r²SCAN+rVV10 predicts that free-standing monolayer 2H-WSe2 with C replacing Se next to a vacancy of Se in the opposite Se plane has a most stable charge with Fermi level in mid gap of 0.00 e. dielectric-dependent range-separated hybrid r²SCAN gives Pd on S's site in free-standing monolayer 1T-SnS2 (remark: a further charge may be stable) a most stable charge with Fermi level in mid gap of 0.00 e, a highest stable charge of 2 e and a lowest stable charge of -1 e. r²SCAN+rVV10 predicts that the Cl-on-S substitutional defect in suspended monolayer 2H-WS2 subjected to 2% equibiaxial tension has a most stable charge with Fermi level in mid gap of 1 e. r²SCAN+rVV10 predicts that the S-on-Mo substitutional defect in suspended monolayer 2H-MoS2 subjected to 2% equibiaxial tension has a most stable charge with Fermi level in mid gap of 0.00 e. rev-vdW-DF2 gives Cr on Te's site in free-standing monolayer 2H-MoTe2 a most stable charge with Fermi level in mid gap of 0.00 e. r²SCAN+rVV10 gives V_S in free-standing monolayer 1T-PtS2 a most stable charge with Fermi level in mid gap of 0.00 e. rev-vdW-DF2 gives substitutional defect Br_S in an unsupported 1T-ZrS2 sheet one monolayer thick a most stable charge with Fermi level in mid gap of 1 e. HSE06 hybrid DFT gives Si on an outer site of N in free-standing monolayer MoSi2N4 a most stable charge with Fermi level in mid gap of -1 e, a highest stable charge of 0.00 e and a lowest stable charge of -1 e. r²SCAN+rVV10 predicts that substitutional defect Os_Pt in an unsupported 1T-PtSe2 sheet one monolayer thick has a most stable charge with Fermi level in mid gap of 0.00 e. r²SCAN+rVV10 predicts that Cr_B defect in a freestanding h-BN monolayer has a most stable charge with Fermi level in mid gap of 0.00 e. rev-vdW-DF2 predicts that substitutional Nb on the Mo site with an adjacent H adatom in freestanding single-layer 2H-MoSe2 has a most stable charge with Fermi level in mid gap of 0.00 e. HSE06 hybrid DFT predicts that Sn_Ga in free-standing monolayer GaS has a most stable charge with Fermi level in mid gap of 1 e, a highest stable charge of 1 e and a lowest stable charge of -1 e.